First-principles data

a shorted capacitor of polar (Pca21) Hf0.5Zr0.5O2 (001) between Mo(110) electrodes, 8 cation planes thick, ordered alloy, bcc Mo strained to fit the film, abrupt single-domain model, polarization counted from cubic fluorite, with 1/2 O removed for each outermost cation at its top interface, polarized away from the top interface by RPBE on r2SCAN+rVV10 geometries (remark: the same calculation in HSE06 missed its lab check) -> electron barrier (interface that the polarization points away from) 1.32 eV, electron barrier (interface that the polarization points toward) 1.28 eV, hole barrier (interface that the polarization points away from) 2.84 eV, hole barrier (interface that the polarization points toward) 2.88 eV
P4mm BaTiO3(001) ferroelectric capacitor with RuO2-terminated SrRuO3(001) top and bottom electrodes in short circuit, 17 cation planes thick, ending in BaO, cubic perovskite SrRuO3 strained to fit the film, abrupt single-domain model, with Ca in place of all the outermost cations at its top interface, polarized toward the top interface by LDA on r2SCAN+rVV10 geometries (remark: the same calculation in HSE06 missed its lab check; sensitive to spin; a band edge may be pinned at the Fermi level) -> electron barrier (interface that the polarization points away from) 0.77 eV, electron barrier (interface that the polarization points toward) 0.11 eV, hole barrier (interface that the polarization points away from) 0.99 eV, hole barrier (interface that the polarization points toward) 1.64 eV
polar tetragonal (P4mm) BaTiO3(001) slab between the (001) faces of two short-circuited platinum electrodes, 13 cation planes thick, ending in TiO2, fcc Pt strained to fit the film, abrupt single-domain model by RPBE on r2SCAN+rVV10 geometries (remark: the same calculation in HSE06 missed its lab check; carriers spilled into the film in r2SCAN+rVV10, so barriers and fields reflect a pinned band edge, not the interface) -> electron barrier (interface that the polarization points away from) 0.19 eV, electron barrier (interface that the polarization points toward) -0.29 eV, hole barrier (interface that the polarization points away from) 1.70 eV, hole barrier (interface that the polarization points toward) 2.18 eV
a shorted capacitor of polar (Pca21) Hf0.5Zr0.5O2 (001) between W(110) electrodes, 8 cation planes thick, ordered alloy, bcc W strained to fit the film, abrupt single-domain model, polarization counted from cubic fluorite, with Al in place of all the outermost cations and 1/2 O removed for each outermost cation at its top interface, polarized away from the top interface by PBEsol with a finer k-mesh on r2SCAN+rVV10 geometries (remark: the same calculation in HSE06 missed its lab check) -> electron barrier (interface that the polarization points away from) 2.12 eV, electron barrier (interface that the polarization points toward) 1.71 eV, hole barrier (interface that the polarization points away from) 1.95 eV, hole barrier (interface that the polarization points toward) 2.36 eV